Within rev-vdW-DF2//r2SCAN+rVV10, the reaction [C6H6N]H* + Ru(EtCp)2 → [C6H6N]Ru(EtCp)* + EtCpH (Ru(EtCp)2 = bis(ethylcyclopentadienyl)ruthenium) at a full inhibitor layer of aniline (bound by aniline → aniline*; 3.3 per nm²) on F-terminated amorphous HfO2 (6.7 F nm⁻²) (lateral cell area: 1.19 nm²) (remark: not checked against measurements; a higher saddle may lie on the way; a spectator ligand has slipped on or left its metal; one patch of a glass that a learned potential made; the slab has a lower form) is found to have an E_TS − E(separated reactants) of 3.57 eV and an activation energy E_a referenced to the adsorbed state of 4.32 eV. Within optB88-vdW//r2SCAN+rVV10, the reaction Ru(acac)3 → Ru(acac)2* + acac* (Ru(acac)3 = tris(acetylacetonato)ruthenium) on clean (110) facet of W (lateral cell area: 1.48 nm²) (remark: r2SCAN+rVV10 missed its lab check on barriers; a higher saddle may lie on the way; a lower path may exist; a structure isn't fully relaxed) is found to have an E_TS − E(separated reactants) of -5.39 eV.